First-principles data

Crystal  Space group  Case  Functional  Result
CaPb3Te4(210) surface  Pm-3m  -  r2SCAN+rVV10  surface energy 0.48 J/m²
AgScS2  P-3m1  element: Ag  r2SCAN+rVV10, harmonic  root-mean-square displacement of Ag along one axis at 298 K by r2SCAN with dispersion forces 0.175 Å
Li8TcO6  R-3  -  r2SCANh  computed least direct gap 3.27 eV; density 3.32 g/cm³; energy above competing phases -9 meV/atom
calcite-type AlBO3  -  temperature: 300  Boltzmann equation in r2SCAN  mean lattice thermal conductivity at 300 K by the Boltzmann equation in r2SCAN 44.33 W/(m K); lattice thermal conductivity in r2SCAN at 300 K in the worst direction 42.6 W/(m K); ratio of the best direction's lattice thermal conductivity to the worst's at 300 K by the Boltzmann equation in r2SCAN 1.06; mean width of the phonons, as a share of their frequency, at 300 K by the Boltzmann equation in r2SCAN 0.55 %; share of the lattice thermal conductivity that is tunnelling between modes at 300 K by the Boltzmann equation in r2SCAN 1.03 %
Hf3TiNi2  Fd-3m  (100) surface, no spin  r²SCAN  work function 3.65 eV
LiPd2Ga  I4/mmm  -  phonons alone in r2SCAN, at 300 K  mean free path of electrons at 300 K in r2SCAN 25.2 nm
LaPaO4  R-3m  -  r²SCAN  bulk modulus 188 GPa
ordered Rb0.25K0.75HgSbTe2.5Se0.5  Pm  temperature: 300  r²SCAN  lattice thermal conductivity in its best direction at 300 K by the Boltzmann equation in r2SCAN 0.28 W/(m K); mean lattice thermal conductivity with one isotope of each element at 300 K by the Boltzmann equation in r2SCAN 0.24 W/(m K); share of the heat-carrying phonons' scattering that is by four-phonon collisions at 300 K by the Boltzmann equation in r2SCAN 19.1 %; free path beyond which half of the heat is carried at 300 K by the Boltzmann equation in r2SCAN 15.7 nm; lattice thermal conductivity along a at 300 K by the Boltzmann equation in r2SCAN 0.20 W/(m K); lattice thermal conductivity along b at 300 K by the Boltzmann equation in r2SCAN 0.28 W/(m K)